Mo1 S2 in P6₃/mmc, substitutional nickel on the molybdenum site (Ni(Mo)); r2SCAN+rVV10 with HSE06 band edges (remark: The perfect crystal gains by a distortion that a defect or a carrier set off in another calculation, so it is probably unstable at 0 K, and these numbers are for the undistorted form); number of unpaired electrons per defect of charge +1: 1; number of unpaired electrons per defect of charge -1: 1
α-GeTe, substitutional rhodium on the germanium site (Rh(Ge)); r2SCAN+rVV10 with HSE06 band edges (remark: further charges may be stable); number of unpaired electrons per defect of charge 0: 1; number of unpaired electrons per defect of charge -3: 0.00
LaAs2 in P21/c, Ge on As's site, site 4e at 0.28 0.62 0.45; r2SCAN+rVV10 with HSE06 band edges; number of unpaired electrons per defect of charge 0: 1; number of unpaired electrons per defect of charge -1: 0.00
Cd1 S1 in P6₃mc, substitutional cobalt on the cadmium site (Co(Cd)), Wyckoff site 2b, x = 1/3, y = 2/3, z = 0.17; r2SCAN+rVV10 with HSE06 band edges (remark: further charges may be stable); number of unpaired electrons per defect of charge +1: 4; number of unpaired electrons per defect of charge 0: 3
wurtz-stannite Cu₂MgSiSe₄, substitutional chromium on the magnesium site (Cr(Mg)); r2SCAN with HSE06 band edges (remark: further charges may be stable); number of unpaired electrons per defect of charge 0: 4; number of unpaired electrons per defect of charge -1: 5
pyrite-type RuSe₂, substitutional fluorine on the selenium site (F(Se)); r2SCAN with HSE06 band edges; number of unpaired electrons per defect of charge +1: 0.00; number of unpaired electrons per defect of charge 0: 1
stannite-type Cu₂ZnSiTe₄, silicon vacancy (V(Si)); r2SCAN+rVV10 with HSE06 band edges; number of unpaired electrons per defect of charge +1: 1; number of unpaired electrons per defect of charge -2: 0.00; number of unpaired electrons per defect of charge -3: 1; number of unpaired electrons per defect of charge -4: 0.00
CdZnGe2P4 in I-4, Ge vacancy, site 2d at 0 0.5 0.75; r2SCAN with HSE06 band edges; number of unpaired electrons per defect of charge +2: 0.00; number of unpaired electrons per defect of charge 0: 0.00; number of unpaired electrons per defect of charge -2: 0.00; number of unpaired electrons per defect of charge -3: 1; number of unpaired electrons per defect of charge -4: 0.00
O2 Sc1 Se1 Y1 in P2₁/m, scandium vacancy (V(Sc)); r2SCAN with HSE06 band edges; number of unpaired electrons per defect of charge -2: 1; number of unpaired electrons per defect of charge -3: 0.00
γ-Y₂Si₂O₇ in P2₁/c, substitutional nitrogen on the oxygen site (N(O)), on the 2a site, fractional coordinates 0, 0, 0; r2SCAN with HSE06 band edges; number of unpaired electrons per defect of charge +1: 2; number of unpaired electrons per defect of charge 0: 1; number of unpaired electrons per defect of charge -1: 0.00
Al1 H6 K2 Li1 in R-3m, interstitial aluminum (Alᵢ); r2SCAN with HSE06 band edges (remark: further charges may be stable); number of unpaired electrons per defect of charge +3: 0.00; number of unpaired electrons per defect of charge +1: 0.00; number of unpaired electrons per defect of charge 0: 1; number of unpaired electrons per defect of charge -1: 0.00
chalcopyrite AgGaSe₂, antisite gallium on the silver sublattice (Ga(Ag)); r2SCAN with HSE06 band edges (remark: further charges may be stable); number of unpaired electrons per defect of charge +2: 0.00; number of unpaired electrons per defect of charge +1: 1; number of unpaired electrons per defect of charge 0: 0.00
yavapaiite-type BaGe(PO4)2 in C2/m, K on Ba's site; r2SCAN with HSE06 band edges (remark: further charges may be stable); number of unpaired electrons per defect of charge 0: 1; number of unpaired electrons per defect of charge -1: 0.00
Sn3TeSe8 in R-3m, Sb on Sn's site; r2SCAN+rVV10 with HSE06 band edges; number of unpaired electrons per defect of charge +1: 0.00; number of unpaired electrons per defect of charge 0: 1; number of unpaired electrons per defect of charge -1: 0.00
ordered CdTe₀.₂₅Se₀.₇₅ in P-43m, substitutional lithium on the cadmium site (Li(Cd)); r2SCAN+rVV10 with HSE06 band edges (remark: further charges may be stable); number of unpaired electrons per defect of charge 0: 1; number of unpaired electrons per defect of charge -1: 0.00
Ga2 Ge1 Na2 O6 in C2/m, antisite sodium on the gallium sublattice (Na(Ga)); r2SCAN with HSE06 band edges (remark: further charges may be stable); number of unpaired electrons per defect of charge -1: 1; number of unpaired electrons per defect of charge -2: 0.00